Simulation summary

At the r²SCAN+rVV10 with HSE06 band edges level, a film of rhombohedral barium titanate (11-20) on rubidium auride (110) shows a valence offset (film less substrate) of -3.08 eV and a conduction offset (film less substrate) of 0.410 eV.